PBEsol on HSE06 geometries predicts that Sb_C in cubic diamond (C) (defect charge 0, electron spin 1/2, point symmetry close to C_3v) (remark: the cell is far too small for this state) has a net spin on all the C atoms of 0.95 electrons and a net spin on all the Sb atoms of 0.04 electrons. DD-PBE0 on HSE06 geometries predicts that the P_Si-V_Si complex in 3C-SiC (3C phase, -1 charge state, spin-1 state, near-Cs symmetry) has a net spin on all the C atoms of 1.90 electrons, a net spin on all the P atoms of 0.00 electrons and a net spin on all the Si atoms of 0.10 electrons.